Simulation summary

Formula  Space group  Case  Method  Remark  Result
BaLa2ZnS5  I4/mcm  Ba vacancy defect (VBa)  r²SCAN with HSE06 band edges  further charges may be stable  (0/2-) charge transition level above the VBM 0.57 eV; (0/2-) charge transition level below the CBM 1.77 eV
famatinite-type Cu3AsSe4  -  dilute limit of Au doping  r²SCAN  it replaces As; with a chemical potential of -0.28 eV for the replaced atom  enthalpy of solution from the pure element 0.23 eV
Cu2MgSiSeS3  Cm  S vacancy defect (VS), at (0.89, 0, 0.73), Wyckoff 2a  r²SCAN with HSE06 band edges  further charges may be stable  PL FWHM (300 K, electron capture, initial charge +2) 0.32 eV
Zn(N3)2 (zinc azide)  P2_1/c  self-trapped hole polaron  r²SCAN+rVV10  -  self-trapping energy EST 0.77 eV; trap level above the valence band edge 2.19 eV; lattice deformation energy 1.42 eV; activation energy for hopping 0.26 eV
Ba3Cd2As4  C2/m  (100) facet, top layer As, then Cd  r²SCAN+rVV10  -  isotropic surface stress f (tensile positive) 0.4 N/m
MgIrCl6  C2  -  r²SCAN+rVV10  -  depth of the monolayer conduction band minimum below the vacuum level 6.96 eV; monolayer total magnetic moment 1 μB per formula unit; monolayer thickness between outermost atomic centers 2.75 Å; interlayer d-spacing of the bulk 5.66 Å; minimum interlayer atom–atom distance 3.49 Å
B2 YCd  -  neutral Cd vacancy defect (VCd), Cd-rich  r²SCAN  -  E_f (unrelaxed) 1.80 eV
ordered Mg0.5Hg0.25Cd0.25Se  I-42m  Cr substitutional on Mg (CrMg), Δμ at the growth limit of lowest defect ΔHf  r²SCAN+rVV10 with HSE06 band edges  -  E_f(q = +3, EF = E_VBM) 0.45 eV; E_f(q = +2, EF = E_VBM) -0.06 eV; E_f(q = +1, EF = E_VBM) 0.24 eV; E_f(q = 0, EF = E_VBM) 1.22 eV; E_f(q = -1, EF = E_VBM) 3.42 eV
LiBeP  P4/nmm  -  r²SCAN with HSE06 band edges  -  p-type doping limit above the VBM -0.72 eV; n-type Fermi-level limit below the conduction band edge 0.33 eV
Ba2ZrTaO6  Fm-3m  (111) facet, top layer half a plane of Zr, then BaO3  r²SCAN  -  workfunction 3.20 eV
RbSb2  C2/m  (20-1) facet, top layer Sb, then Sb and Rb  r²SCAN+rVV10  -  surface energy σ 0.45 J m-2
PtSe1.257S0.743  P-3m1  random alloy  r²SCAN+rVV10  -  atomic volume 20.4 Å³ per atom
beta-Si3N4  P63/m  Hf on Si's site next to a vacancy of N  HSE06  -  magnetic moment (q = +3) 0 μB; magnetic moment (q = +1) 0 μB; magnetic moment (q = 0) 1 μB; magnetic moment (q = -1) 0 μB; magnetic moment (q = -2) 1 μB; magnetic moment (q = -3) 0 μB
La2TiO5  Pnma  (101) surface, ending in O over Ti  r²SCAN  -  E − E_VBM of occupied surface states 0.69 eV; energy separation of unfilled surface states below the conduction-band bottom 0.42 eV; isotropic surface stress f (tensile positive) 1.8 N/m
Sr3Ga3N5  P-1  (10-1) surface, ending in Sr over Ga  r²SCAN  -  vertical relaxation of surface strontium (negative towards the centre of the slab) -0.14 Å
Si5O(PO4)6 (silicon oxide phosphate)  R-3  Al substitutional on Si (AlSi), 6c site (0, 0, 0.43)  r²SCAN with HSE06 band edges  further charges may be stable  number of unpaired electrons in the 0 charge state 1; number of unpaired electrons in the -1 charge state 0.00